DFT results

r2SCAN meta-GGA predicts that an O vacancy with added 2 H near the interface of orthorhombic Hf0.5Zr0.5O2(100) on amorphous SiO2 (0.3 Å into the orthorhombic Hf0.5Zr0.5O2 from interface 1) (remark: one site in one model; shallow levels aren't counted; the passivant doesn't stay bonded at the defect) has a favoured charge state with the Fermi level at the valence band edge of orthorhombic Hf0.5Zr0.5O2 of 4 e and a favored charge state at EF = EC of orthorhombic Hf0.5Zr0.5O2 of -2 e.